Calculations on the (0001) surface plane of hcp palladium (space group P63/mmc, No. 194) (film thickness 18.5 Å) with GGA-PBEsol yield an E_vac − EF of 5.44 eV. As measured, Pd (Fm-3m) has a work function of 5.12 eV (given as minus the chemical potential of the bulk metal).